DFT results

Task: estimate the PBEsol result for Zr3TiO8 (C222) (-1.5% biaxial strain in the (100) plane).
Answer: volume per atom 13 Å3/atom

Q: What does WC give for beta-Si3N4 (P63/m, #176) (at 10 GPa)?
A: The average electron effective mass is 0.49 mₑ.
When Si3N4 (amorphous) is measured, the electron mass is 0.5 m_e (film, approximate value).